DFT results

double perovskite CrFeLa₂O₆ (R3̄)
functional: r²SCAN+U
DOS effective mass of electrons mde: 9.25 mₑ
minimum interband spacing to the next-higher band over near-edge electron states: 0.00 eV
effective electron mass mn* in the direction of lowest mass: 4.44 mₑ
m*e along the heaviest axis: 4.45 mₑ
energy of the next band above the CBM at the same k-point, relative to the CBM: 0.22 eV
density of states effective mass of holes mdh: 6.19 mₑ

AsBiO₄ (P4/nbm)
functional: r²SCAN
DOS effective mass of electrons mde: 0.44 mₑ
effective electron mass mn* in the direction of lowest mass: 0.38 mₑ
m*e along the heaviest axis: 0.63 mₑ
energy of the next band above the CBM at the same k-point, relative to the CBM: 2.67 eV
density of states effective mass of holes mdh: 0.63 mₑ
effective hole mass mh* along the direction of smallest mass: 0.58 mₑ